Calculations on Al(dmap)(CH3)2 adsorbed on Cu(111) (dmap: 1-dimethylamino-2-propoxide) with detailed balance with unit sticking on rev-vdW-DF2 (remark: this method missed its lab check on binding energies) yield a lg(k_des/s⁻¹) at T = 200 °C of 8.3, a lg(k_des/s⁻¹) at T = 300 °C of 9.9 and a lg(k_des/s⁻¹) at T = 400 °C of 11.0.